Simulation summary

formula & symmetry & case & method & result & experiment \\
\hline
Cr2Te3 & R-3 & +1.2% uniaxial deformation along [0001] & DFT (LDA) & lattice constant a 6.617 Å; lattice constant c 17.31 Å; density 7.390 g/cm³; mean distance to the nearest neighbour 2.648 Å; shortest distance from Te to its first shell of neighbours 2.642 Å; longest distance from Te to its first shell of neighbours 2.667 Å & unstrained Cr2Te3 (P-31c): density = 7 g/cm³ \\
spinel Cr2CdS4 & - & FM & DFT (PBE) & lattice constant a 10.30 Å; density 4.187 g/cm³; mean distance to the nearest neighbour 2.436 Å & Cr2CdS4 (spinel, Fd-3m): density = 4.26 g/cm³ (X-ray); Cr2CdS4 (spinel, Fd-3m): a = 10.21 Å \\
TaNb2C3 & Immm & +0.5% biaxial strain in the (001) plane & DFT (PBE) & lattice constant a 3.187 Å; lattice constant b 4.497 Å; lattice constant c 9.488 Å; density 9.838 g/cm³; mean distance to the nearest neighbour 2.240 Å; shortest distance from Ta to its first shell of neighbours 2.230 Å & - \\
LiAgGa2S4 & I-42m & - & DFT (PBEsol) & lattice constant a 5.242 Å; lattice constant c 11.73 Å; density 3.942 g/cm³; mean distance to the nearest neighbour 2.329 Å; shortest distance from Ga to its first shell of neighbours 2.293 Å; longest distance from Ga to its first shell of neighbours 2.293 Å & - \\